According to GGA-PBEsol, the band of the C-C stretch of CH3 bonded to C (mixed with the rock of CH3 bonded to C; skeletal bend at C bonded to three C and O; the higher in wavenumber of 2 such; 2 modes per cell) at the reacting site after the step O-HfCl3* + tBuOH → O-HfCl2(OtBu)* + HCl (earlier: HfCl4 binds at O-H and loses Cl as HCl) on α-cristobalite SiO2(101) with 4.9 single silanols per nm² (1.6 nm² cell) (remark: not checked against measurements; the product may have lower forms; rough, from few k-points) has an infrared band strength per cell, summed over the two in-plane axes of 34 km/mol.